## (10-10) Y<sub>3</sub>AsS<sub>2</sub> surface in P-3m1, 10.2 Å film
LDA results
density of states within about 0.2 eV of the Fermi level: 0.527 states/eV per atom

## (1 0 0) HfZr<sub>5</sub>N<sub>5</sub> surface in C2/m, 14.5 Å film
r²SCAN+SOC results
density of states within about 0.2 eV of the Fermi level: 0.429 states/eV per atom

## HfTa4Si3 in I4/mcm, (101) surface, 4.5 Å film
PBEsol results
density of states within about 0.2 eV of the Fermi level: 0.719 states/eV per atom

## Au4Ag5 in I4/mmm, (110) surface, 12.2 Å film
WC results
density of states within about 0.2 eV of the Fermi level: 0.296 states/eV per atom